Calculated properties

Crystal & System & Functional & Remark & Oxygen-17 quadrupolar coupling C_Q [MHz] \\
\hline
amorphous InGaZnO4 & O atom (bonded to 3 In and 1 Ga; 2.70 Å from the defect) at interstitial H (charge -1; as a hydroxyl; nearest metals Ga at 2.3 Å, Ga at 2.4 Å, Ga at 2.7 Å, Zn at 2.7 Å and Zn at 2.7 Å) & HSE06 on r²SCAN geometries & such values missed their lab check; a learned potential made the glass; the structure isn't a minimum in HSE06; it may ionize in a larger cell; metals trap two of the electrons, and in HSE06 such forms are almost never as stable as charge +1; includes a lasting rearrangement of the glass & -2.22 \\